First-principles data

1. Cs₂Tl₄SbF₉ (P1, triclinic): r2SCAN+rVV10 cell volume per atom 20.8 Å³ per atom
2. Lu₃SeSF₅ (R3m, rhombohedral): G0W0@r2SCAN, before the exciton computed Eg (G0W0, no excitonic correction) 4.32 eV
3. Ca2EuMg2 (P42/mnm): PBE G 12 GPa, elastic modulus (E) 31 GPa
4. Cs₂CdTe₂ (Ibam, orthorhombic): HSE06 computed direct band gap 2.76 eV
5. Li₂EuSiO₄ (I4̄2m, tetragonal): r2SCAN+U, with Eu²⁺ and U = 5 eV electronic band gap from Hubbard-corrected r2SCAN with 4f states included 3.24 eV
6. LaBiOSe₂ (R3̄m, rhombohedral): r2SCAN+rVV10 crystal density 6.97 g cm⁻³, energy above the convex hull of competing phases 19 meV per atom, cohesive energy per atom 4.93 eV per atom
7. Ca2AlSi2 (Cmcm): r2SCAN net magnetic moment μ 0.00 μB per atom
8. CdS₂O₇ (P1, triclinic): r2SCAN cell volume per atom 14.5 Å³ per atom
9. Cu₂O(AsO₄) (C2/m, monoclinic): r2SCAN maximum local magnetic moment 0.74 μB, net magnetization 0.00 T, energy of the lowest non-ferromagnetic order relative to the ferromagnetic state -7.1 meV per magnetic atom
10. Nb₆Mn₆Ge (R3̄m, rhombohedral): PBE cell volume per atom 14.6 Å³ per atom
11. UAsN (P4/nmm): r2SCAN crystal density 9.79 g cm⁻³, cohesive energy per atom 5.68 eV per atom, Fermi-level density of states 0.84 per eV per atom
12. RaSi₂O₃S₂ (Cmc2₁, orthorhombic): r2SCAN+rVV10 crystal density 3.79 g cm⁻³, energy above the convex hull of competing phases 114 meV per atom, cohesive energy per atom 5.67 eV per atom
13. SeS (C2, monoclinic): G0W0@r2SCAN (with r2SCAN's spin-orbit coupling added) smallest direct bandgap in single-shot GW (G₀W₀) with spin–orbit effects 2.59 eV, computed difference between the direct and fundamental band gaps (G0W0+SOC) 0.22 eV
14. AuPO₃ (R32, rhombohedral): PBE crystal density 2.67 g cm⁻³, energy above the convex hull of competing phases 46 meV per atom, cohesive energy per atom 4.56 eV per atom
15. CaTe2O5 (P21/c): diffusion Monte Carlo on cohesion (with LDA's fixed nodes, against r2SCAN) DMC correction to E_coh -0.31 eV per atom
16. (S4N4)(SF2)4 (I-4): r2SCAN+D4 cell volume per atom 16.8 Å³ per atom
17. Rb₅Al₄F₁₇ (P4/mmm, tetragonal): r2SCAN energy above the convex hull of competing phases 30 meV per atom
18. Ba₃MnO₅ (I4/mcm, tetragonal): PBE maximum local magnetic moment 2.09 μB, net magnetization 0.00 T, energy of the lowest non-ferromagnetic order relative to the ferromagnetic state -9 meV per magnetic atom
19. TiTe (P6₃/mmc, hexagonal): r2SCAN computed band gap 0.00 eV
20. K2Sn(CO3)2 (R-3m): r2SCANh E_form -1.64 eV per atom
21. ordered In₀.₂₅Al₀.₇₅P (P6₃mc, hexagonal): HSE06 net magnetic moment μ 0.00 μB per atom
22. UNiSi₂ (Cmcm, orthorhombic): r2SCAN E_form -0.66 eV per atom
23. Ba₃NiS₅ (P6₃/m, hexagonal): r2SCAN maximum local magnetic moment 1.46 μB, net magnetization 0.00 T, energy of the lowest non-ferromagnetic order relative to the ferromagnetic state -28 meV per magnetic atom
24. NiFe₂O₂F₄ (P4₂/mnm, tetragonal): r2SCAN+U cell volume per atom 11.1 Å³ per atom